PBEsol predicts that Sc5Co4Ga in P4/mmm has a density of states within about 0.2 eV of the Fermi level of 0.508 states/eV per atom, a spin polarisation near the Fermi level of 26.01 %, a shear modulus (Hill average) of 54.77 GPa, a Young's modulus (Hill average) of 141.7 GPa, an elastic constant C11 of 183.2 GPa and an elastic constant C12 of 74.93 GPa. HSE06 predicts that a P-for-O substitution (PO) (site 4 of 5) in monoclinic Bi2Se3O10 in No. 15 (on 1 of 20 sublattice sites) has a substitution energy of 4.11 eV. r²SCAN gives Hf2TiZrO8 in I-4 a volume of 11.0 Å³/atom. r²SCAN predicts that the (110) surface of CaAuInGa in Cmc21 (8.3 Å film) has a surface energy of 0.93 J/m2. r²SCAN gives the (11-20) surface plane of rhombohedral SnPb4S2Se3 in No. 166 (8.5 Å thick) an electron affinity of 3.34 eV. rVV10 gives monoclinic Mo3W2S5Se5 in No. 8 a formation energy of -0.74 eV/atom. PBEsol gives the (111) surface of Rb2NbCl6 in Fm-3m (11.5 Å film) a work function of 3.94 eV. AM05 predicts that a Bi-for-As substitution (BiAs) in tetragonal Ni2Rh2AsP in No. 99 (on 1 of 4 sublattice sites) (remark: doubtful: it includes the strain energy of another functional's geometry) has a substitution energy of 2.27 eV.